| Crystal | Space group | Case | measured | Method | Theoretical bandgap [eV] |
|---|---|---|---|---|---|
| rhombohedral BiFeO3 | R3c | - | - | HSE06 | 3.5 |
| tetragonal Ti5Rh4Al | P4/mmm | - | - | r2SCAN | 0.0 |
| chalcopyrite cadmium germanium arsenide | - | uniaxial [110] strain of -3% | unstrained CdGeAs2 (chalcopyrite, I-42d): band gap 0.53 eV (298 K) | HSE06 | 0.6 |
| orthorhombic Ca2SnS4 | Pbam | - | Ca2SnS4 (orthorhombic): band gap 2.32 eV | LDA | 0.5 |
| monoclinic SrPbZnO2ICl | Cm | - | - | MGGAC | 3.2 |
| orthorhombic zinc diarsenide (ZnAs2) | Pna2_1 | - | ZnAs2 (P21/c): band gap 0.9 eV (298 K) | HSEsol+SOC | 1.6 |
| trigonal NbSnSSe3 | P3m1 | - | - | SOGGA | 0.0 |
| Al3NPAs | Imm2 | - | - | r2SCAN0 | 2.1 |
| rhombohedral Ge9C | R3m | - | - | HISS | 0.0 |
| tetragonal Mg3Hg3Zn2O8 | P4mm | lattice parameters set to Mg3Cd3Zn2O8 values | - | HSE06 | 0.0 |
| tetragonal ordered Ga0.2Al0.8N | I4/m | under 4 GPa pressure | - | WC | 3.5 |
| tetragonal ordered Mg0.5Cd0.5S | I-42d | - | - | DD-RSH-CAM | 4.0 |